Task: estimate the ωB97M-V//r2SCAN+rVV10 result for the reaction [CHO2]* + Ru(EtCp)2 → EtCp* + [CHO2]Ru(EtCp) (Ru(EtCp)2 = bis(ethylcyclopentadienyl)ruthenium) at a full inhibitor layer of HCOOH (bound by HCOOH + OH* → CHO2* + H2O; 4.1 per nm²), less one molecule per cell, on amorphous SiO2 with 4.1 OH per nm² (1.45 nm² cell) (remark: not checked against measurements; one patch of a glass that a learned potential made; the slab has a lower form).
Answer: ΔEr for forming the adsorbed products from the non-interacting reactants 1.51 eV

Task: estimate the rev-vdW-DF2//r2SCAN+rVV10 result for Pt(110) + 4.6 Cl/nm² (adsorbed on the bare surface) (surface unit cell of 0.87 nm²) (remark: its electronic state is in doubt; r2SCAN+rVV10 missed its lab check on level shifts; r2SCAN+rVV10's magnetism here may be an artefact).
Answer: WF 5.82 eV and Φ(modified) − Φ(unmodified) 0.25 eV

Q: What does r2SCAN give for an O atom (neighbours Ga at 1.90 Å (which has 3 O), Zn at 1.95 Å (4 O), Zn at 2.00 Å (4 O), Zn at 2.05 Å (4 O); 2.84 Å from the defect) at an O vacancy (charge +1; the missing O was bonded to 1 Ga and 3 Zn; nearest metals Ga at 1.9 Å, Zn at 2.1 Å, Zn at 2.8 Å, Zn at 3.1 Å and Ga at 3.3 Å) in amorphous InGaZnO4 (cooled at 3 K/ps) (remark: not checked against measurements; a learned potential made the glass; it may ionize in a larger cell; this form is never the stable one in HSE06)?
A: The A_iso(¹⁷O) is -64.8 MHz, the oxygen-17 principal hyperfine parameter A of smallest magnitude is -53.1 MHz, the ¹⁷O hyperfine tensor eigenvalue of second-largest magnitude is -53.3 MHz and the ¹⁷O hyperfine principal value (largest in magnitude) is -88.1 MHz.

Q: What does r2SCAN give for zinc-blende SiC (3C, F-43m) with 3.12% As substitution on the Si sublattice (1.5×10²¹ dopants/cm³) (non-SOC calculation, ordered array of neutral impurities, host at its undoped r2SCAN lattice constants) (remark: the same calculation in HSE06 missed its lab check)?
A: The computed bandgap shift of the undoped host with the same number of added electrons and a uniform compensating background is -0.013 eV, the optical effective mass of the undoped host with the same number of electrons added in a jellium background is 0.371 mₑ and the intraband plasma frequency of the pure host at equal electron doping with a homogeneous neutralizing background is 2.37 eV.

Task: estimate the B2GP-PLYP-D3(BJ)//ωB97X-D3(BJ) result for the gas-phase electron–SiF3(NH2) collision process yielding the SiF2(NH2)⁺ fragment ion, a neutral F atom and 2 free electrons (remark: not checked against measurements).
Answer: thermochemical threshold at 0 K 14.49 eV

Q: What does r2SCAN+rVV10//rev-vdW-DF2 give for the reaction CC(O)O* → CO2* + C* on Mo(110) (remark: the same calculation in rev-vdW-DF2 missed its lab check)?
A: The forward barrier Ea,fwd, referenced to the adsorbed reactant is 1.17 eV.

Q: What does ωB97M-V//ωB97X-D3(BJ) give for the gas-phase dissociation SnH3(SiMe3)⁻ → SnH3 + SiMe3⁻ (remark: not checked against measurements; the ion is at best metastable)?
A: The ΔE of dissociation at 0 K is 1.63 eV.

Q: What does PBEsol ΔSCF on r2SCAN+rVV10 geometries give for a C atom (in C14H17Ru; bonded to 3 C and Ru; one of 2 alike) of the adsorbed product of the step Ru(EtCp)2 → C14H17Ru* + H* (Ru(EtCp)2 dissociates at a C-H bond of an ethyl's CH3) on pristine Ir(111) (adsorbate coverage of 0.98 per nm²) (remark: not checked against measurements; the product may have lower forms)?
A: The core-level C 1s binding-energy shift (relative to C bonded to 3 C and Ru in gaseous Ru(EtCp)2, after adding the adsorbate-free surface's work function) is 0.11 eV.

Q: What does scalar-relativistic LDA give for an isolated neutral P–Bi atom pair (lowest state found, referenced to the free atoms) (remark: not checked against measurements)?
A: The interatomic potential energy U(r) at r = 0.3 Å is 7367.7 eV, the interatomic potential energy U(r) at r = 0.35 Å is 4984.1 eV, the interatomic potential energy U(r) at r = 0.4 Å is 3480.6 eV, the interatomic potential energy U(r) at r = 0.45 Å is 2485.8 eV, the interatomic potential energy U(r) at r = 0.5 Å is 1816.9 eV and the interatomic potential energy U(r) at r = 0.6 Å is 1036.1 eV.

Q: What does r2SCAN on HSE06 geometries give for the In–vacancy pair in silicon (Si) (charge -2, spin 1/2, about C2h symmetry, nucleus: Si with 4 Si at 2.36 to 2.38 Å, 3.94 Å from the atom with the most spin, mean of 4 alike) (remark: the isotropic part lacks core polarization)?
A: The ²⁹Si isotropic hf coupling (Axx + Ayy + Azz)/3 is -10.9 MHz and the anisotropic HF interaction constant b for ²⁹Si (defined by A∥ = a + 2b) is -1.42 MHz.

Q: What does HSE06 give for a near-interface dangling-bond defect on a C atom bonded to three Si atoms, in SiO2 on the polar (0001)/(000-1) surfaces of 4H-SiC (distance from interface 2 0.9 Å, within 4H-SiC, (000-1) C-face in contact with SiO2) (remark: one site in one model)?
A: The total spin magnetization in charge state -1 is 0.00 Bohr magnetons, the shortest bond length of the C atom, to Si, charge state -1 is 1.785 Å and the partial charge of the carbon atom from intrinsic atomic orbitals, charge state -1 is -1.20 e.

Task: estimate the HSE06 result for an Al vacancy paired with C replacing Al in corundum (alumina) (charge 0, spin 1, about C1 symmetry, nucleus: Al with 6 O at 1.81 to 2.05 Å, 4.23 Å from the atom with the most spin) (remark: the ground state is unsure; the isotropic part lacks core polarization).
Answer: a_iso(²⁷Al) -10.7 MHz and b(²⁷Al) = (A∥ − A_iso)/2 0.46 MHz

Task: estimate the HSE06 result for Hf_Zn with added H near the a-HfO2/a-InGaZn4O7 interface (a-InGaZn4O7 side of interface 1, d = 2.1 Å) (remark: one site in one model).
Answer: total spin magnetization in charge state +3 0.00 Bohr magnetons

Q: What does RPBE//rev-vdW-DF2 give for RuOF adsorbed on Ru(0001) precovered with 5.9 N per nm² (1.02 nm² cell) (remark: the same calculation in rev-vdW-DF2 missed its lab check on clean surfaces)?
A: The chemisorption or physisorption energy (negative if bound) is -2.87 eV and the adsorption energy penalty vs. the clean surface (positive = weaker binding) is 1.07 eV.

Q: What does ωB97M-V//r2SCAN+rVV10 give for the etch step *Hf + *OH + HF(g) → *Hf-F + H2O(g) (HF turning OH into H2O) on hydroxylated monoclinic HfO2(001), with 7.6 bridging OH per nm² (surface unit cell of 1.06 nm²) (remark: not checked against measurements; the barrier may be largely the molecule's release from another site)?
A: The forward activation barrier starting from the adsorbed reactant is 0.36 eV, the transition-state energy relative to the separated reactants is -0.35 eV and the ETS − E_products(ads) is 0.40 eV.

Q: What does ωB97M-V//ωB97X-D3(BJ) give for gaseous Nb(NtBu)Cl⁺ (cation of: (tert-butylimido)chloroniobium)?
A: The spin multiplicity of the ground state is 2.

Q: What does collision-limit rate theory on ωB97M-V//ωB97X-D3(BJ) give for the gas-phase ligand exchange Ni(CH2CHCH2)Cp + Al(CH3)3 → Ni(CH3)Cp + Al(CH2CHCH2)(CH3)2 (remark: not checked against measurements; no saddle was found, and the real rate may be far lower; needs a change of spin, so may be far slower)?
A: The upper limit on log10 of the high-pressure limiting rate coefficient in cm³ molecule⁻¹ s⁻¹ for the triplet channel at 100 °C is -20.9, the upper limit on log10 of the high-pressure limiting rate coefficient in cm³ molecule⁻¹ s⁻¹ for the triplet channel at 200 °C is -18.0, the upper limit on log10 of the high-pressure limiting rate coefficient in cm³ molecule⁻¹ s⁻¹ for the triplet channel at 300 °C is -16.0 and the upper limit on log10 of the high-pressure limiting rate coefficient in cm³ molecule⁻¹ s⁻¹ for the triplet channel at 400 °C is -14.7.

Task: estimate the rev-vdW-DF2 result for Al(CH3)/RuAl(100) adlayer system with Al termination (1.07 nm² surface supercell) (remark: not checked against measurements; at best metastable in rev-vdW-DF2).
Answer: mean energy of formation per adsorbate from Al(s), CH4(g) and H2(g) at 11.2 per nm² 0.76 eV

Q: What does r2SCAN give for an O interstitial paired with a H interstitial in zinc blende Si0.5Ge0.5 (an ordered alloy, charge -1, Cs symmetry, local vibrational mode: the 2nd highest of 8, shared by the defect's O and H)?
A: The harmonic vibrational frequency is 939 1/cm, the harmonic wavenumber for a supercell of 64 lattice sites with single-k-point sampling is 948 1/cm, the harmonic frequency ω with the defect oxygen atom labeled as ¹⁸O instead of ¹⁶O is 929 1/cm and the wavenumber ν̃ in the harmonic approximation (Si-30 replacing one Si-28 atom 1.60 Å away from the defect's H) is 938 1/cm.

Task: estimate the harmonic transition-state theory on RPBE//rev-vdW-DF2 result for SiFI* dissociation to SiI* + F* on Si-terminated PtSi(011) (cell axes ordered b < a < c).
Answer: lg(k_fwd/s⁻¹) at 200 °C 4.9, lg(k_fwd/s⁻¹) at 300 °C 6.2, lg(k_fwd/s⁻¹) at 400 °C 7.1 and log10(k_rev/s⁻¹) at 300 °C, per site at unit coverages 1.7

Task: estimate the rev-vdW-DF2 on r2SCAN+rVV10 geometries result for the reaction Zr-O + H2 → Zr-H + H-O of one molecule with one Zr-O bond in ZrO2 (amorphous) (one bond selected for low ETS, r = 2.01 Å, CN(attacked Zr) = 7 O, CN(leaving O) = 2 Zr, θ(Zr–O–Zr) = 150°) (remark: not checked against measurements; a learned potential made the glass; the search is unsure in glasses with a metal).
Answer: energy of the pre-reaction complex relative to the gas-phase molecule and the bare glass 0.32 eV

Q: What does r2SCAN+rVV10 with PBEsol's Born charges and ε∞ give for perovskite SrTiO3 with 2 Y for Sr and 1 Sr vacancy in 4 formula units (lowest arrangement found, stress-free, space group Pm, pseudocubic axes a ≤ b ≤ c, single domain at 0 K and fixed strain) (remark: this method missed its lab check; the cell is polar, so this may be a frozen ferroelectric's response; omits the quantum motion that keeps real SrTiO3 non-polar)?
A: The dielectric constant along c between fields of ±1 MV/cm is 79.8, the induced polarization along c at 1 MV/cm is 6.97 μC/cm2 and the Wst (1 MV/cm, E ∥ c) is 3.39 J/cm³.

Task: estimate the r2SCAN+rVV10 with spin–orbit coupling result for Cl on an outer site of N in free-standing monolayer MoSi2N4 (remark: an unsure charge correction; such values missed their lab check).
Answer: transition level ε(2+/0) measured from the VBM -0.46 eV, transition level ε(2+/0) measured down from the CBM 2.36 eV, vacuum-aligned ε(+2/0) -5.93 eV, transition level ε(-/2-) measured from the VBM 2.39 eV, transition level ε(-/2-) measured down from the CBM -0.49 eV and vacuum-aligned ε(-1/-2) -3.08 eV

Q: What does r2SCAN ΔSCF give for a metal with a share of the trapped electrons at interstitial H (charge -1; with two electrons trapped on metals) in amorphous In-Zn-O with In:Zn = 1:3 (remark: not checked against measurements; a learned potential made the glass; without the cell's charged background, about 0.2 eV higher per unit of positive charge; most sites may ionize in a larger cell; some sites include a lasting rearrangement of the glass; most sites are probably less stable than at charge +1)?
A: The average In 3d chemical shift at 14 indium sites from the mean indium binding energy in the defect-free film is -0.46 eV, the ΔEB(In 3d) relative to the In average in the defect-free film (minimum of 14 In sites) is -0.81 eV, the highest indium 3d binding-energy shift among the 14 sites occupied by indium, with that element's mean in the defect-free film taken as zero is -0.18 eV, the mean In 3d binding energy of the 4 sites bound to 3 O minus that of all In atoms in the defect-free film is -0.57 eV, the mean In 3d binding energy of the 8 sites bound to 4 O minus that of all In atoms in the defect-free film is -0.44 eV and the average Zn 2p chemical shift at 9 zinc sites from the mean zinc binding energy in the defect-free film is -0.30 eV.

Task: estimate the LAK on r2SCAN geometries result for an O atom (neighbours Ga at 1.85 Å (which has 3 O), Zn at 2.01 Å (4 O), In at 2.05 Å (4 O); 2.82 Å from the defect) at an O vacancy holding one H (charge 0; as H on metal; the missing O was bonded to 2 Ga and 1 Zn; nearest metals Ga at 1.7 Å, Zn at 2.0 Å, Ga at 2.8 Å, Ga at 3.3 Å and Ga at 3.3 Å) in a-InGaZnO (In:Ga:Zn = 1:3:2) (remark: not checked against measurements; a learned potential made the glass; it may ionize in a larger cell; this form is never the stable one in HSE06).
Answer: A_iso(¹⁷O) -72.0 MHz, oxygen-17 principal hyperfine parameter A of smallest magnitude -52.0 MHz, ¹⁷O hyperfine tensor eigenvalue of second-largest magnitude -52.0 MHz and ¹⁷O hyperfine principal value (largest in magnitude) -112 MHz

Task: estimate the r2SCAN result for O at the Σ13 (510)[001] symmetric tilt grain boundary in fcc Cu (interstitial, 1.02 solute atoms per nm²).
Answer: nearest-neighbour O–Cu spacing (minimum) 1.94 Å, net atomic charge of the O solute from Bader analysis -1.15 e and expansion normal to the boundary relative to the clean boundary 0.07 Å

Q: What does LAK on r2SCAN geometries give for an O atom (bonded to 4 Zn; 3.57 Å from the defect) (the higher in coupling of 2 such) at an O vacancy (charge 0; the missing O was bonded to 4 Zn; nearest metals Zn at 1.5 Å, Zn at 1.7 Å, Zn at 2.0 Å, Zn at 2.1 Å and Zn at 2.8 Å) in amorphous Ga-Zn-O with Ga:Zn = 1:5 (remark: such values missed their lab check; a learned potential made the glass)?
A: The ¹⁷O quadrupole coupling constant (C_Q) is 0.70 MHz.

Q: What does ωB97M-V//ωB97X-D3(BJ) give for the gas-phase ion-pair formation e⁻ + Zr(MeCp)2Me → Zr(MeCp)Me⁺ + MeCp⁻ + e⁻ (remark: not checked against measurements)?
A: The thermochemical threshold at 0 K is 8.76 eV.

Task: estimate the r2SCAN result for a free-standing 0.87 nm diameter [0001] nanowire of TaN (P-6m2) (16 atoms per repeat, as Ta8N8, 300 K, current along the wire) (remark: not checked against measurements; magnetic here, unlike the bulk, perhaps spuriously; another spin state competes).
Answer: ballistic conductance at E − EF = -0.2 eV 4.66 G₀, ballistic conductance at E − EF = -0.1 eV 4.44 G₀, ballistic conductance at E − EF = +0.1 eV 4.16 G₀ and ballistic conductance at E − EF = +0.2 eV 5.43 G₀

Task: estimate the r2SCAN+rVV10 with spin–orbit coupling result for a single Cu atom adsorbed on suspended single-layer black phosphorus (remark: such values missed their lab check).
Answer: transition level ε(+/0) measured from the VBM 0.50 eV, transition level ε(+/0) measured down from the CBM 0.53 eV, vacuum-aligned ε(+1/0) -4.70 eV, transition level ε(0/-) measured from the VBM 1.09 eV, transition level ε(0/-) measured down from the CBM -0.06 eV and vacuum-aligned ε(0/-1) -4.11 eV

Q: What does r2SCAN give for an O atom (bonded to 4 In; 2.63 Å from the defect) at an O vacancy (charge 0; the missing O was bonded to 2 In and 1 Ga; nearest metals In at 1.5 Å, In at 1.6 Å, Ga at 2.9 Å, Ga at 3.1 Å and In at 3.4 Å) in amorphous In-Ga-Zn oxide (In:Ga:Zn = 3:1:2) (remark: not checked against measurements; a learned potential made the glass; it may ionize in a larger cell; includes a lasting rearrangement of the glass; with the core hole its sign may differ)?
A: The O 1s binding energy shift without final-state effects, relative to the O average in the defect-free film is -0.34 eV and the initial-state O 1s core-level binding energy shift relative to the same atom in the defect-free structure is -0.33 eV.

Q: What does scalar-relativistic r2SCAN give for an isolated neutral Mn–Ru atom pair (most stable electronic state found)?
A: The relative energy E_rel of the second-lowest vs. the lowest electronic configuration found at 1 Å is 0.21 eV, the relative energy E_rel of the second-lowest vs. the lowest electronic configuration found at 1.1 Å is 0.03 eV, the relative energy E_rel of the second-lowest vs. the lowest electronic configuration found at 1.2 Å is 0.15 eV, the relative energy E_rel of the second-lowest vs. the lowest electronic configuration found at 1.3 Å is 0.01 eV, the relative energy E_rel of the second-lowest vs. the lowest electronic configuration found at 1.5 Å is 0.06 eV and the relative energy E_rel of the second-lowest vs. the lowest electronic configuration found at 1.6 Å is 0.21 eV.